crystal, space group, case, method, remark, result
a single Ni adatom on Ta(110) under 1.5% of biaxial tension, -, -, transition-state theory on r2SCAN+rVV10, not checked against measurements, jump rate per path along the easiest diffusion direction at 25 °C 3300 s⁻¹; jump rate per path along the easiest diffusion direction at 100 °C 190000 s⁻¹; jump rate per path along the easiest diffusion direction at 250 °C 1.8e+07 s⁻¹; jump rate per path along the easiest diffusion direction at 400 °C 2.3e+08 s⁻¹
Li/Ta co-substituted wurtzite GaN with cation-site fractions of 8.33% Li and 8.33% Ta, -, "stress-free, one quasi-random Ga40Li4Ta4N48 cell, uniform polarization reversal through the layered hexagonal structure", r2SCAN, the same calculation in r2SCAN+rVV10 missed its lab check; real films switch at far lower fields, "intrinsic Ec from the steepest slope of the path (forward) 27.1 MV/cm; intrinsic coercive field from max. dE/dP along the path, backward switching 26.6 MV/cm"
MoP, "P-6m2, #187", "vacancy-mediated migration of Zn, on Mo's site, paired with a vacancy of Mo", r2SCAN, not checked against measurements; a structure wasn't relaxed in its final electronic state; a saddle isn't fully relaxed; activation energies built on it missed their lab check, "barrier to migration parallel to the (001) plane 3.82 eV; upper bound on the migration barrier for three-dimensional diffusion 5.43 eV; highest transition-state energy among the impurity hops, referenced to the ground-state impurity–vacancy complex 3.82 eV"
the reaction SiIOCH(CH3)2* → CH3CH(CH3)O* + SiI* on Si/Ti-terminated C54-TiSi2(131) (axes a < b < c), -, -, RPBE//rev-vdW-DF2, -, activation energy (Ea) relative to the adsorbed reactant state 0.34 eV
the product complex of the gas-phase reaction MoO2(acac)2 + SiH(NH2)3 → MoH(O)2(acac) + Si(NH2)3(OC(CH3)(CHC(O)(CH3))), -, singlet; second reactant: a molecular model of a hydride on nitride; surface modeled: silicon nitride; acac: acetylacetonate, r2SCAN-D4//ωB97X-D3(BJ), not checked against measurements, relative enthalpy ΔH at 298 K (isolated reactants taken as zero) -25.0 kJ mol⁻¹
Mn-for-Ni substitution at the (011) twin boundary of MnP-structure NiSi, -, 1.51 solute atoms per nm², PBEsol + Landauer transport, the same calculation in r2SCAN missed its lab check on pure metals' clean boundaries; what a magnetic solute adds depends strongly on the functional; the functionals differ on the solute's moment; may not be converged, solute-induced increase in specific grain boundary resistance 0.13 fΩ m²; area-specific resistance 1.91 fΩ m²; mean electron reflectance 52.1 %; G/A (Landauer) 0.2730 ×10¹⁵ S/m²
reaction CH3CH2I* → CH3CHI* + H* on Ru(0001) precovered with 1.3 hfac per nm², -, "1.59 nm² cell, hfac: hexafluoroacetylacetonate", RPBE//rev-vdW-DF2, "only an estimate, as no saddle converged; the clean surface's cell may differ in width; the clean surface's value is doubtful; further bonds break past the saddle", "TS energy shift, covered minus clean surface, gas-referenced 0.42 eV"
otherwise unpassivated AlSb(110) surface, -, "reaction C2H5* + H* → C2H6(g) (recombinative desorption) at two bonded surface atoms (Al-C2H5 and Sb-H), 1.61 nm² cell", transition-state theory on rev-vdW-DF2//r2SCAN+rVV10, r2SCAN+rVV10 missed its lab check on barriers, log10 of the rate constant in s⁻¹ at 400 °C 5.0; log10 of the rate constant in s⁻¹ at 550 °C 6.4; log10 of the rate constant in s⁻¹ at 700 °C 7.4
α-cristobalite SiO2(101) with 4.9 single silanols per nm², -, "band of the bend of OH bonded to Hf and Zr (mixed with the Zr-O stretch of OH bonded to Hf and Zr; torsion of OH bonded to Si; the 2nd highest in wavenumber of 3 such; one mode per cell) at the reacting site after the step Zr-O-H* + HfCl4 → Zr-O-HfCl3* + HCl (earlier: ZrCl4 binds at O-H and loses Cl as HCl, then H2O replaces the grafted group's Cl with OH, releasing HCl (three times)), 1.6 nm² cell", r2SCAN+rVV10, "the product may have lower forms; less sure, as it couples to atoms that were held", weight of the assigned motion in the band 29 %
clean AlN(10-10), -, "N atom (in H3N2; bonded to 2 H and N, and to Al of the surface; donating an H bond to N) of the adsorbed product of the step N2H4 → NHNH2* + H* (N2H4 dissociates at a bond to H), coverage 1.08 per nm²", r2SCAN ΔSCF on r2SCAN+rVV10 geometries, "its lab check passed, but had no case like this; the product may have lower forms", "N 1s core-level binding energy (CLBE, from the surface's pre-adsorption vacuum level, aligned to one measured peak) 405.73 eV; nitrogen 1s core-electron binding energy shift (ΔCEBE) from the same level in the substrate 4.62 eV; initial-state N 1s chemical shift referenced to the substrate signal 3.40 eV; final-state (screening) contribution to the N 1s binding energy shift from the substrate line 1.22 eV"
Mo3Si, "Pm-3n, #223", "Cr3Si-type structure, in shear on (001) along [110], other stresses relaxed", RPBE, -, τ_true at shear strain γ = 1.4% 1.49 GPa; τ_true at shear strain γ = 3.5% 3.74 GPa; τ_true at shear strain γ = 7% 7.41 GPa; τ_true at shear strain γ = 10.5% 10.9 GPa; τ_true at shear strain γ = 14% 14.0 GPa; τ_true at shear strain γ = 17.5% 16.5 GPa
gaseous WCl5(NHtBu), -, name: (tert-butylamido)pentachlorotungsten, ωB97X-D3(BJ), -, zero point energy (ZPE) 3.983 eV